| compound | space group | system | experimental value | functional | result |
|---|---|---|---|---|---|
| hollandite TiO₂ | - | - | TiO2 (rutile, P42/mnm): mean surface energy = 2.2 J/m² (anhydrous surface) | r²SCAN | mean surface energy of the equilibrium shape 0.54 J/m²; share of the equilibrium shape on its main form of face 70 %; flatness of the equilibrium shape 1; elongation of the equilibrium shape 1.98; sphericity of the equilibrium shape 0.83; formation energy of a 5 nm particle -3.199 eV per atom |
| Hg₃Fe₁₀Mn₄ | P4̄m2 | face: (1 1 2) | - | r²SCAN | mean surface energy of the equilibrium shape 0.79 J/m²; share of the equilibrium shape on its main form of face 64 %; elongation of the equilibrium shape 1 |
| GaZn₃NaSe₅ | P2₁2₁2₁ | - | - | r2SCAN+rVV10 | mean surface energy of the equilibrium shape 0.53 J/m²; share of the equilibrium shape on its main form of face 29 %; flatness of the equilibrium shape 1.08; elongation of the equilibrium shape 1.03; sphericity of the equilibrium shape 0.94; formation energy of a 5 nm particle -0.768 eV per atom |
| KTi13Ta3C11O8 | P3m1 | - | - | r²SCAN | mean surface energy of the equilibrium shape 0.51 J/m²; share of the equilibrium shape on its main form of face 70 %; flatness of the equilibrium shape 5.65; elongation of the equilibrium shape 1; sphericity of the equilibrium shape 0.55; formation energy of a 5 nm particle -1.610 eV per atom |
| Pd4PtZnI | P4/mmm | face: (0 0 1) | - | r²SCAN | mean surface energy of the equilibrium shape 0.68 J/m²; share of the equilibrium shape on its main form of face 51 %; flatness of the equilibrium shape 2.39; elongation of the equilibrium shape 1; sphericity of the equilibrium shape 0.80; formation energy of a 5 nm particle -0.059 eV per atom |
| KTlIn6Ga4O16 | P2/m | - | - | r²SCAN | mean surface energy of the equilibrium shape 0.37 J/m²; share of the equilibrium shape on its main form of face 77 %; flatness of the equilibrium shape 5.75; elongation of the equilibrium shape 1.17; sphericity of the equilibrium shape 0.54; formation energy of a 5 nm particle -1.773 eV per atom |
| HfNpC₂ | R3̄m | - | - | r²SCAN | mean surface energy of the equilibrium shape 1.51 J/m²; share of the equilibrium shape on its main form of face 100 %; flatness of the equilibrium shape 1; elongation of the equilibrium shape 1.04; sphericity of the equilibrium shape 0.81; formation energy of a 5 nm particle -0.443 eV per atom |
| Ca3MgRu2Si2 | P4/nmm | - | - | r2SCAN+rVV10 | mean surface energy of the equilibrium shape 0.97 J/m²; share of the equilibrium shape on its main form of face 47 %; flatness of the equilibrium shape 2.14; elongation of the equilibrium shape 1; sphericity of the equilibrium shape 0.85; formation energy of a 5 nm particle -0.320 eV per atom |
| BiTi₂O | Cmmm | - | - | r²SCAN | mean surface energy of the equilibrium shape 0.42 J/m²; share of the equilibrium shape on its main form of face 67 %; flatness of the equilibrium shape 4.16; elongation of the equilibrium shape 1.07; sphericity of the equilibrium shape 0.66; formation energy of a 5 nm particle -1.328 eV per atom |
| Bi₄Sb₂Te₃ | P3̄m1 | - | - | r2SCAN+D4 | mean surface energy of the equilibrium shape 0.31 J/m²; share of the equilibrium shape on its main form of face 46 %; flatness of the equilibrium shape 2.32; elongation of the equilibrium shape 1; sphericity of the equilibrium shape 0.79; formation energy of a 5 nm particle -0.050 eV per atom |
| Li2SrC3 | I4/mmm | face: (0 0 1) | - | r²SCAN | mean surface energy of the equilibrium shape 0.98 J/m²; share of the equilibrium shape on its main form of face 54 %; flatness of the equilibrium shape 1; elongation of the equilibrium shape 1.3; sphericity of the equilibrium shape 0.93; formation energy of a 5 nm particle -0.082 eV per atom |
| Ta17Se3S4 | C2/m | - | - | r2SCAN+rVV10 | mean surface energy of the equilibrium shape 0.76 J/m²; share of the equilibrium shape on its main form of face 73 %; flatness of the equilibrium shape 5.25; elongation of the equilibrium shape 1.08; sphericity of the equilibrium shape 0.58; formation energy of a 5 nm particle -0.346 eV per atom |
| Cd₂Ti | P3̄m1 | face: (0 0 1) | - | PBEsol | mean surface energy of the equilibrium shape 0.87 J/m²; share of the equilibrium shape on its main form of face 61 %; flatness of the equilibrium shape 1; elongation of the equilibrium shape 1.12; sphericity of the equilibrium shape 0.90; formation energy of a 5 nm particle 0.196 eV per atom |
| La₃O₇N | Cmmm | - | - | r²SCAN | mean surface energy of the equilibrium shape 0.34 J/m²; share of the equilibrium shape on its main form of face 70 %; flatness of the equilibrium shape 1.26; elongation of the equilibrium shape 1.54; sphericity of the equilibrium shape 0.80; formation energy of a 5 nm particle -2.610 eV per atom |
| Ga2Te3 | P42/mnm | - | - | r2SCAN+rVV10 | mean surface energy of the equilibrium shape 0.38 J/m²; share of the equilibrium shape on its main form of face 59 %; flatness of the equilibrium shape 1.04; elongation of the equilibrium shape 1; sphericity of the equilibrium shape 0.94; formation energy of a 5 nm particle -0.252 eV per atom |
| W₉As | P4/nmm | - | - | r²SCAN | mean surface energy of the equilibrium shape 0.35 J/m²; share of the equilibrium shape on its main form of face 92 %; flatness of the equilibrium shape 22.24; elongation of the equilibrium shape 1; sphericity of the equilibrium shape 0.28 |